First-principles data

| Compound | Space group | Functional | Result |
|---|---|---|---|
| FeCu | P4/mmm, tetragonal | PBEsol | mean atomic volume 11.3 Å³/atom |
| TiRuO4 | Pmn21, orthorhombic | PBEsol | formation energy from the elements -2.09 eV atom⁻¹ |